We ran r2SCAN on Ar at a vacancy trap site in molybdenum (Mo) (#229) (Ar next to 14 Mo) (remark: not checked against measurements) and found that its interstitial Ar–vacancy binding energy without zero-point correction (positive = attractive) is 7.48 eV and its ZPE-corrected binding energy of interstitial argon to the vacancy (positive for attraction) is 7.52 eV.
When Ar bound to the Al vacancy in copper dialuminide (CuAl2) (#140) (Ar next to 11 Al and 4 Cu) is calculated with r2SCAN+rVV10 on rescaled r2SCAN geometries (remark: not checked against measurements; the small cell strains the interstitial, raising its energy), the interstitial Ar–vacancy binding energy without zero-point correction (positive = attractive) is 2.66 eV and the energy released when the vacancy captures an interstitial Ar atom (positive if exothermic, with r²SCAN zero-point correction) is 2.65 eV.
We ran r2SCAN+rVV10 on rescaled r2SCAN geometries on Ar at a vacancy trap site in copper (Cu) (#225) (Ar next to 12 Cu) (remark: not checked against measurements; the small cell strains the interstitial, raising its energy) and found that its interstitial Ar–vacancy binding energy without zero-point correction (positive = attractive) is 4.60 eV and its energy released when the vacancy captures an interstitial Ar atom (positive if exothermic, with r²SCAN zero-point correction) is 4.60 eV.
We ran r2SCAN+rVV10 on rescaled r2SCAN geometries on Ar bound to the Al vacancy in nickel monoaluminide (NiAl) (#221) (Ar next to 8 Ni and 6 Al) (remark: not checked against measurements; the small cell strains the interstitial, raising its energy; the lone vacancy reconstructs, with one Ni atom moved from its own site to a site of Al) and found that its interstitial Ar–vacancy binding energy without zero-point correction (positive = attractive) is 5.60 eV and its energy released when the vacancy captures an interstitial Ar atom (positive if exothermic, with r²SCAN zero-point correction) is 5.62 eV.